Calculated properties

We ran DFT (r2SCAN) on the (21-1) facet of Hf2O6Th in P2_1/c and found that its electron affinity (semilocal DFT) is 2.47 eV and its E_vac − E_VBM (semilocal DFT) is 7.14 eV.
When the (010) facet of As2Cs6Se7 in P2_1/m is calculated with r2SCAN+rVV10, the electron affinity (semilocal DFT) is 2.01 eV and the E_vac − E_VBM (semilocal DFT) is 3.32 eV.
When the (010) facet of Bi5LaO9 in Cm is calculated with r2SCAN+rVV10 (remark: a learned potential puts a cut that couldn't be used 0.21 J/m² lower; the crystal distorts in a learned potential), the electron affinity (semilocal DFT) is 3.12 eV and the E_vac − E_VBM (semilocal DFT) is 4.62 eV.
When the (010) surface of HgCdGeS4 in Pc is calculated with r2SCAN+rVV10, the electron affinity (semilocal DFT) is 4.51 eV and the E_vac − E_VBM (semilocal DFT) is 6.34 eV.
When the (100) facet of O4PtV in I4_1md is calculated with r2SCAN+rVV10, the electron affinity (semilocal DFT) is 5.52 eV and the E_vac − E_VBM (semilocal DFT) is 6.22 eV.
When the (100) surface of Cs8Li4Ga3AlAs8 in C2 is calculated with r2SCAN+rVV10, the electron affinity (semilocal DFT) is 0.22 eV and the E_vac − E_VBM (semilocal DFT) is 1.29 eV.